DFT results

(2×1)-reconstructed Si$_{0.5}$Ge$_{0.5}$(100) surface with each dimer atom terminated by one hydrogen atom, etch step (*Ge)(*Si)Ge(OH)2 + H2O(g) + H2O(g) → (*Si)Ge(OH)3 + *GeH + H2O(g) (H2O breaking the Ge-Ge back bond, with a second H2O as the proton's relay; once the site has reacted with 1 H2O), at the Ge that loses its 2.44 Å bond, starting from O at 1.79 and 1.80 Å, Si at 2.40 Å and Ge at 2.44 Å, 1.22 nm² surface cell | HSE06-D3(BJ)//r2SCAN+rVV10 (remark: r2SCAN+rVV10 missed its lab check on barriers; one random arrangement of the alloy) | activation barrier (from the adsorbed state) 2.36 eV | transition-state energy (relative to the separated reactants) 1.34 eV | reverse barrier (from the adsorbed products) 1.40 eV
Si(100)-2×1 with the dangling bond of every dimer atom saturated by one Cl, etch step FNO(g) → F (held as an anion, near the surface but with no covalent bond to it) + NO (near the surface, with no covalent bond to it), with none of the surface's bonds parted, where the NO is held as a cation (the first reaction of FNO near the Si-Si back bond of (*Si)2(*SiCl)SiCl), simulation cell of 1.18 nm² | HSE06-D3(BJ)//r2SCAN+rVV10 (remark: r2SCAN+rVV10 missed its lab check on barriers; a lower path may exist; another bond may react more easily; the saddle may be that of another motion) | activation barrier (from the adsorbed state) 0.02 eV | transition-state energy (relative to the separated reactants) 0.07 eV | reverse barrier 0.03 eV | overall barrier (largest rise from any state to a later one) 0.07 eV
α-cristobalite SiO2(101) with 4.9 NH2 per nm², etch step (*O)3Si(NH2) + H2O(g) → (*O)2Si(NH2)(OH) + *OH (H2O breaking the Si-O back bond), 1.63 nm² cell | RPBE//r2SCAN+rVV10 (remark: r2SCAN+rVV10 missed its lab check on barriers; the surface is metastable, as it has a lower form) | activation barrier (from the adsorbed state) 1.75 eV | transition-state energy (relative to the separated reactants) 1.65 eV | reverse barrier 1.24 eV
clean AlN(10-10), reaction GaCl3(g) → GaCl2* + Cl* (dissociative adsorption; GaCl2 goes to the N atom and Cl to the Al atom) at two top atoms that face each other across a trough (bare Al and bare N), 1.23 nm² cell | rev-vdW-DF2//r2SCAN+rVV10 (remark: r2SCAN+rVV10 missed its lab check on barriers; other bonds change too) | activation barrier (from the adsorbed state) 0.25 eV | transition-state energy (relative to the separated reactants) -3.39 eV | reverse barrier 0.07 eV
Ge(100) 2×1 with both atoms of every dimer bearing one F, etch step (*Ge)2(*GeF)GeF + Cl(g) → (*Ge)2GeClF + *GeF• (Cl• breaking the Ge-Ge dimer bond), surface area of 1.28 nm² per cell | r2SCAN+rVV10 (remark: this method missed its lab check on barriers; no saddle was found; semilocal DFT tends to lower or remove radicals' barriers) | activation barrier (from the start of the path) 0.00 eV
SrTiO$_{3}$ (amorphous), reaction Ti-O + NH3 → Ti-NH2 + H-O of one molecule with one Ti-O bond, one typical site, d(Ti–O) = 1.83 Å, ∠Ti–O–X = 90°, 94° and 129° to this bond, attacked Ti coordination 5 O, leaving O coordination 2 Ti + 2 Sr | r2SCAN on r2SCAN+rVV10 geometries (remark: barely checked against measurements; a learned potential made the glass; other bonds change too; probably about 0.2 eV too low, to judge by coupled cluster on molecules; the search is unsure in glasses with a metal; includes the molecule's move from another atom, where it may react more easily; the attacked bond doesn't fully break) | activation barrier (from the molecule's lowest state beside the bond) 1.09 eV
bare monoclinic WO3(001), reaction InMe3 → InMe2* + Me* (dissociative adsorption), 1.08 nm² cell | rev-vdW-DF2//r2SCAN+rVV10 (remark: r2SCAN+rVV10 missed its lab check on barriers; a higher saddle may lie on the way; a lower path may exist; the saddle covers only a later part of the step) | activation barrier (from the start of the path) 0.30 eV | transition-state energy (relative to the separated reactants) -0.48 eV | overall barrier (largest rise from any state to a later one) 0.30 eV
hydroxylated monoclinic HfO$_{2}$(-111) with 2.3 terminal and 2.3 bridging OH/nm², reaction O-GaEt2* + H2O → O-GaEt(OH)* + C2H6 (co-reactant's ligand exchange; following O-H* + GaEt3 → O-GaEt2* + C2H6; the grafted Ga is bonded to one O and one OH of the surface), A = 1.31 nm² per surface cell | r2SCAN+rVV10 (remark: this method missed its lab check on barriers; a higher saddle may lie on the way; the barrier may be largely the molecule's release from another site; the saddle covers only a later part of the step) | activation barrier (from the adsorbed state) 1.35 eV | transition-state energy (relative to the separated reactants) -0.09 eV
otherwise H-terminated diamond (110) surface, reaction H(g) + SiH2Cl* → SiH2* + HCl(g) (abstraction by a radical) at a surface C atom, with an H-terminated C neighbour, 1.07 nm² supercell | ωB97M-V//r2SCAN+rVV10 (remark: r2SCAN+rVV10 missed its lab check on barriers) | activation barrier (from the adsorbed state) 0.62 eV | transition-state energy (relative to the separated reactants) 0.65 eV | reverse barrier (from the adsorbed products) 0.68 eV | overall barrier (largest rise from any state to a later one, desorption included) 0.65 eV
Ta(110) with 3.3×10¹⁴ F/cm² on its terrace, etch step *TaOF + *F → TaOF2(g) (the Ta is an adatom, and takes F from the terrace), surface area of 1.23 nm² per cell | rev-vdW-DF2//r2SCAN+rVV10 (remark: not checked against measurements; its electronic state is in doubt) | activation barrier 0.88 eV | reverse barrier (from the adsorbed products) 0.05 eV
LiF (100), ligand transfer F* + BBr3 → Br* + BFBr2, which hands Br to a top Li atom (originally bonded to 5 F), surface area of 1.18 nm² per cell | ωB97M-V//r2SCAN+rVV10 (remark: r2SCAN+rVV10 missed its lab check on barriers; a lower path may exist; the saddle may be that of another motion) | activation barrier (from the adsorbed state) 0.50 eV | transition-state energy (relative to the separated reactants) -0.34 eV | reverse barrier (from the adsorbed state) 0.55 eV
chlorinated α-Al$_{2}$O$_{3}$(0001) with surface densities of 5.1 nm⁻² terminal Cl and 5.1 nm⁻² bridging OH, reaction O-H* + TiCl4 → O-TiCl3* + HCl (first ligand exchange), in-plane supercell area of 1.37 nm² | r2SCAN+rVV10 (remark: this method missed its lab check on barriers) | activation barrier (from the adsorbed state) 2.05 eV | transition-state energy (relative to the separated reactants) 1.79 eV | reverse barrier (from an intermediate) 0.27 eV | overall barrier (largest rise from any state to a later one, desorption included) 2.05 eV
amorphous AlOF, ligand transfer F* + SiCl(CH3)3 → Cl* + SiF(CH3)3, which hands Cl to a top Al atom (originally bonded to 4 F and 2 O), 1.39 nm² cell | rev-vdW-DF2//r2SCAN+rVV10 (remark: r2SCAN+rVV10 missed its lab check on barriers; one site of one small amorphous model; the starting site has a lower form) | activation barrier (from the adsorbed state) 1.05 eV | transition-state energy (relative to the separated reactants) 0.49 eV | reverse barrier (from the adsorbed products) 1.65 eV
β-Si$_{3}$N$_{4}$(0001) functionalized with 6.0 NH$_{2}$ and 6.0 NH per square nanometer, reaction N-H* + Si3H8 → N-SiH2(SiH3)* + SiH4 (first ligand exchange), in-plane supercell area of 1.50 nm² | HSE06-D3(BJ)//r2SCAN+rVV10 with a ωB97M-V cluster correction (remark: r2SCAN+rVV10 missed its lab check on barriers; a higher saddle may lie on the way; the saddle covers only part of the step) | activation barrier (from the adsorbed state) 1.23 eV | transition-state energy (relative to the separated reactants) 0.65 eV | reverse barrier (from the adsorbed products) 1.78 eV | overall barrier (largest rise from any state to a later one, desorption included) 1.23 eV
InF3(01-12), ligand transfer F* + AlCl2(CH3) → Cl* + AlFCl(CH3), which hands Cl to a top In atom (originally bonded to 6 F), 1.17 nm² cell | r2SCAN+rVV10 (remark: this method missed its lab check on barriers; no saddle was found; the barrier from the intact adsorbed state is unknown; the path is probably at a poor site) | activation barrier (from the start of the path) 0.00 eV | overall barrier (largest rise from any state to a later one, desorption included) 1.51 eV
clean AlSb(110), reaction H2S(g) → SH* + H* (dissociative adsorption; SH goes to the Al atom and H to the Sb atom) at two bonded surface atoms (bare Al and bare Sb), 1.61 nm² cell | ωB97M-V//r2SCAN+rVV10 (remark: r2SCAN+rVV10 missed its lab check on barriers) | activation barrier (from the adsorbed state) 1.12 eV | transition-state energy (relative to the separated reactants) 0.19 eV | reverse barrier 0.99 eV
θ-TaN(0001) with 1 ML NH on the bulk-continuation N sites, reaction N-Ta(NtBu)(NEt2)2* + H → N-Ta(NtBu)(NEt2)* + HNEt2 (ligand's removal by a hydrogen atom; following N-H* + Ta(NtBu)(NEt2)3 → N-Ta(NtBu)(NEt2)2* + HNEt2; the grafted Ta is bonded to one N of the surface), A = 0.89 nm² per surface cell | rev-vdW-DF2//r2SCAN+rVV10 (remark: not checked against measurements; its electronic state is in doubt) | activation barrier (from the adsorbed state) 0.89 eV | transition-state energy (relative to the separated reactants) -0.33 eV | reverse barrier (from the adsorbed products) 2.78 eV
hydrogenated amorphous silicon, with 10% H (modelled as H12Si108), reaction Si-H + HBr → Si-Br + H2 of one molecule with one Si-H bond, at one 1.5 Å bond picked for a low product, with the attacked Si bonded to 1 H and 3 Si, and the leaving H to 1 Si | rev-vdW-DF2 on r2SCAN+rVV10 geometries (remark: barely checked against measurements; a learned potential made the glass; probably about 0.2 eV too low, to judge by coupled cluster on molecules) | activation barrier (from the molecule's lowest state beside the bond) 0.53 eV
phosphorus-doped oxide (PSG) with 1 P per 8 Si (Si$_{32}$P$_{4}$O$_{74}$ cell), reaction Si-O + CH3OH → Si-OCH3 + H-O of one molecule with one Si-O bond, at the bond giving the lowest saddle point located | rev-vdW-DF2 on r2SCAN+rVV10 geometries (remark: barely checked against measurements; the glass is a bond-switching model; probably about 0.2 eV too low, to judge by coupled cluster on molecules) | activation barrier (from the molecule's lowest state beside the bond) 0.64 eV
hydroxylated wurtzite ZnO(10-10) with 3.0 terminal OH, 3.0 bridging OH and 3.0 H$_{2}$O per nm², reaction O-H* + MgCp2 → O-Mg(C5H5)* + CpH (first ligand exchange), A = 1.34 nm² per surface cell | r2SCAN+rVV10 (remark: this method missed its lab check on barriers; a higher saddle may lie on the way; other bonds change too) | activation barrier (from the adsorbed state) 0.47 eV | transition-state energy (relative to the separated reactants) -0.96 eV | reverse barrier (from the adsorbed products) 0.77 eV | overall barrier (largest rise from any state to a later one, desorption included) 0.69 eV
otherwise uncovered (110) surface of GaSb, reaction AsH2* + H* → AsH* + H2(g) (elimination from an adsorbed fragment; the group's H leaves with the other site's H) at two bonded surface atoms (Ga-AsH2 and Sb-H), A = 1.58 nm² per surface cell | r2SCAN+rVV10 (remark: not checked against measurements) | activation barrier 1.35 eV
LaF$_{3}$ (0001), ligand transfer F* + TiCl4 → Cl* + TiFCl3, which hands Cl to a top La atom (originally bonded to 9 F; already with 2 Cl in place of as many F), surface area of 1.33 nm² per cell | RPBE//r2SCAN+rVV10 (remark: r2SCAN+rVV10 missed its lab check on barriers; a higher saddle may lie on the way; other bonds change too) | activation barrier (from the adsorbed state) -0.15 eV | transition-state energy (relative to the separated reactants) 0.14 eV | reverse barrier (from the adsorbed products) 0.13 eV | overall barrier (largest rise from any state to a later one, desorption included) 0.29 eV